Bi2SSeTe [R3m]
functional: HSE06@PBE
calculated energy band gap: 0.34 eV

PdPtGeSi [P2₁/m], (010) surface, 5.4 Å slab
functional: PBEsol
density of states within about 0.2 eV of the Fermi energy: 0.448 states/eV per atom